DFT results

crystal & space group & functional & remark & alloy formation enthalpy from the P4/nbm parent compounds SrCaSe4 and SrCaS4 [meV per atom] \\
\hline
orthorhombic ordered Sr0.5Ca0.5Se1.5S0.5 & No. 39 & WC & doubtful: it includes the strain energy of another functional's geometry & 12.21 \\